{"formula": "C4H12Ge", "sg": "Pnma, no. 62", "xc": "HISS", "calculated band-gap energy [eV]": 7.55}
{"formula": "Al2GaP3", "sg": "Cc, no. 9", "case": "+1% [100] uniaxial strain", "xc": "r2SCAN", "calculated band-gap energy [eV]": 1.88}
{"formula": "Mo3Rh4Ir", "sg": "Cmm2", "xc": "HSE06", "calculated band-gap energy [eV]": 0.00}
{"formula": "SnGe2SSe5", "sg": "Cm, no. 8", "case": "+2.4% (001) biaxial strain", "xc": "HSE06+D3", "calculated band-gap energy [eV]": 0.99}